First-principles data

CH3CHI adsorbed on Ru(0001) precovered with 2.9 tmm per nm², 1.02 nm² cell, tmm: trimethylenemethane | RPBE//rev-vdW-DF2 (remark: the same calculation in rev-vdW-DF2 missed its lab check on clean surfaces) | formation energy referenced to gas-phase CH₄, HI and H₂: 3.87 eV | coverage-induced change in adsorption energy from the clean surface (positive if weaker): 0.54 eV
interstitial Si near the interface of SiO2 on Si3N4, 6.6 Å into the amorphous Si3N4 from interface 2, bonded to 4 N at charge +4, bonded to 1 H + 2 N + 1 Si at charge -2, Fermi level at the VBM of amorphous Si3N4, against Si | r2SCAN (remark: one site in one model; includes a wider rearrangement of the stack; its rebonding leaves an atom further out short of a bond; the defect moves or rebonds away from this site; not converged with the cell's size; not checked against measurements) | E_form(q = +4): -2.91 eV
Ir(CH₂CH) adsorbate on Ir(100) | optB88-vdW//rev-vdW-DF2 (remark: the same calculation in rev-vdW-DF2 missed its lab check) | formation energy w.r.t. Ir(s) + CH₄(g) + H₂(g): 1.94 eV
CHCN adsorbed on the Al-terminated NiAl(100) surface | rev-vdW-DF2 (remark: this method missed its lab check) | formation energy referenced to gas-phase CH₄, NH₃ and H₂: 1.98 eV
V_N near the Al₂O₃/Al₀.₂₅Ga₀.₇₅N(0001) interface, 6.1 Å into the Al0.25Ga0.75N from interface 2, the N face, (000-1), of Al0.25Ga0.75N against Al2O3, at a site bonded to 4 Ga, Fermi level at the VBM of Al0.25Ga0.75N, against N2 molecules | r2SCAN (remark: one site in one model; not checked against measurements) | E_form(q = +2): 1.11 eV | E_form(q = +1): 1.55 eV | E_form(q = 0): 4.24 eV | E_form(q = -1): 7.02 eV
an O vacancy near the interface of amorphous Y2O3 on amorphous SiO2, 4.3 Å into the amorphous Y2O3 from interface 1, at a site bonded to 3 Y, Fermi level at the VBM of amorphous Y2O3, against O2 molecules | r2SCAN (remark: one site in one model; a lower structure may be missing; not checked against measurements) | E_form(q = +2): 0.03 eV
H interstitial near the interface between Al₂O₃ and As-terminated GaAs(001), 2.4 Å into the GaAs from interface 2, the lower As-terminated (001) face of GaAs against Al2O3, bonded to 1 As at charge +1, bonded to 1 Ga at charge -1, Fermi level at the VBM of GaAs, against H2 molecules | HISS (remark: one site in one model; its depth differs with its charge; not checked against measurements) | E_form(q = +1): -0.49 eV | E_form(q = -1): 2.18 eV
near-interface Mo_Al in an a-Al₂O₃/a-InGaZnO₄ stack, 0.6 Å into the amorphous Al2O3 from interface 2, at a site bonded to 4 O, Fermi level at the VBM of amorphous InGaZnO4, against bcc Mo and fcc Al | r2SCAN (remark: one site in one model; includes a wider rearrangement of the stack; not converged with the cell's size; not checked against measurements) | E_form(q = +2): 0.78 eV
SiHI₂ on Si-terminated TaSi₂(101̄2) with 7.9 preadsorbed CH₃O per nm², A = 1.53 nm² | optB88-vdW//rev-vdW-DF2 (remark: the same calculation in rev-vdW-DF2 missed its lab check on clean surfaces; the surface itself rearranges; the layer rearranges into a lower form than its reference; the search may have missed a lower arrangement of the layer; may include a further rebuilding of the surface) | formation energy referenced to gas-phase HI, SiH₄ and H₂: -1.56 eV
oxygen vacancy in amorphous In–Sn–O (In:Sn = 5:1), mean over 10 O sites surrounded by 4 In, E_F at the conduction-band minimum, referenced to ½O₂ | HSE06 (remark: a learned potential made the glass; not checked against measurements) | E_form, charge state +2: 1.56 eV
CH3CH2O adsorbed on Mo(110) precovered with 2.9 (CH3)3CN per nm², 1.75 nm² cell | RPBE//rev-vdW-DF2 (remark: the same calculation in rev-vdW-DF2 missed its lab check on clean surfaces) | formation energy referenced to gas-phase CH₄, H₂O and H₂: 2.00 eV
SiHN(C(CH3)(NCH3))(CH3) adsorbed on Co/Si-terminated CoSi2(110) | r2SCAN+rVV10//rev-vdW-DF2 (remark: the same calculation in rev-vdW-DF2 missed its lab check) | formation energy w.r.t. CH₄(g) + NH₃(g) + SiH₄(g) + H₂(g): 2.80 eV
CH₂CHCH/SiCl-covered δ-Ni₂Si(100) (b < a < c, Ni-terminated, 5.7 SiCl/nm²), A = 1.05 nm² | RPBE//rev-vdW-DF2 (remark: the same calculation in rev-vdW-DF2 missed its lab check on clean surfaces; the layer rearranges into a higher form than its reference, and a lower one may exist) | E_form using CH₄ gas and H₂ gas as references: 4.31 eV | coverage-induced change in adsorption energy from the clean surface (positive if weaker): 0.46 eV
an N vacancy near the interface of Si3N4 on Si(111), 1.2 Å into the amorphous Si3N4 from interface 1, at a site bonded to 3 Si, Fermi level at the VBM of Si, against N2 molecules | HISS (remark: one site in one model; the defect moves or rebonds away from this site; not checked against measurements) | E_form(q = +1): 2.55 eV
O interstitial near the SiO₂/4H-SiC(11̄00) interface, 0.1 Å into amorphous SiO₂ from interface 2, bonded to 3 Si at charge +2 and to 2 Si at charge -2, E_F at the VBM of 4H-SiC, relative to O₂ molecules | HISS (remark: one site in one model; not checked against measurements) | E_form(q = 0): -1.57 eV
interstitial H near the interface of orthorhombic HfO2(100) on amorphous SiO2, 2.8 Å into the amorphous SiO2 from interface 2, bonded to 1 O at charge +1, bonded to 1 Hf + 1 Si at charge -1, Fermi level at the VBM of orthorhombic HfO2, against H2 molecules | HISS (remark: one site in one model; its depth differs with its charge; not checked against measurements) | E_form(q = +1): -4.72 eV | E_form(q = -1): 5.32 eV
an interstitial N2 molecule in amorphous In-Zn oxide (In:Zn = 1:3), at a site beside a void where it rests at charge 0 as an N2 molecule, with N bonded to no metal, and N bonded to Zn at 2.27 Å, Fermi level at the conduction band minimum, against N2 gas | HSE06 (remark: a learned potential made the glass; not checked against measurements; without dispersion; one site in one model) | E_form, charge state 0: 1.48 eV
Zn on Hf's site near the interface of amorphous HfO2 on amorphous InGa3Zn2O8, 2.5 Å into the amorphous HfO2 from interface 2, at a site bonded to 6 O, Fermi level at the VBM of amorphous InGa3Zn2O8, against hcp Zn and hcp Hf | HSE06 (remark: one site in one model; includes a wider rearrangement of the stack; not converged with the cell's size; a hybrid's energy for a metal is a doubtful reference; not checked against measurements) | E_form(q = 0): 8.00 eV
C interstitial near the Al₂O₃/4H-SiC(0001) interface, 3.6 Å into the 4H-SiC from interface 2, the C face, (000-1), of 4H-SiC against Al2O3, bonded to 1 C + 3 Si at charge +2, bonded to 1 C + 3 Si at charge -2, Fermi level at the VBM of 4H-SiC, against graphite | HSE06 (remark: one site in one model; not checked against measurements) | E_form(q = +2): 1.53 eV | E_form(q = -1): 5.60 eV
F_i in a-Ga₂O₃, site where it relaxes to a fluoride ion in charge state -1, F coordinated to two Ga atoms at 1.89 and 1.97 Å, E_F at the CBM, relative to ½F₂ | r2SCAN (remark: a learned potential made the glass; not checked against measurements; one site in one model) | E_form, charge state -1: -3.88 eV
PF on the Mo/Si-terminated (110) surface of tetragonal MoSi₂ | optB88-vdW//rev-vdW-DF2 (remark: the same calculation in rev-vdW-DF2 missed its lab check) | formation energy referenced to gas-phase HF, PH₃ and H₂: -1.41 eV
SiHCl₂ adsorbed on Si-terminated NbSi₂(101̄2) precovered with 9.1 Cl per nm², A = 1.53 nm² | rev-vdW-DF2 (remark: this method missed its lab check on clean surfaces; the surface itself rearranges; the layer rearranges into a higher form than its reference, and a lower one may exist; the layer has a lower arrangement that the search missed; the search may have missed a lower arrangement of the layer; may include a further rebuilding of the surface) | formation energy referenced to gas-phase HCl, SiH₄ and H₂: -1.66 eV
SiH₂I on the Ni-precovered (7.8 atoms nm⁻²), Ni/Si-terminated NiSi(111) surface, A = 1.16 nm² | r2SCAN+rVV10//rev-vdW-DF2 (remark: the same calculation in rev-vdW-DF2 missed its lab check on clean surfaces; a bond is so stretched that an adsorbate may be little more than its pieces) | formation energy referenced to gas-phase SiH₄, HI and H₂: -3.59 eV | coverage-induced change in adsorption energy from the clean surface (positive if weaker): -1.64 eV
SiHI2 adsorbed on Co/Si-terminated CoSi(100) precovered with 0.6 iPr-dad per nm², 1.56 nm² cell, iPr-dad: 1,4-diisopropyl-1,4-diazabutadiene | rev-vdW-DF2 (remark: this method missed its lab check on clean surfaces; an adsorbed state may be short-lived) | formation energy referenced to gas-phase HI, SiH₄ and H₂: -3.93 eV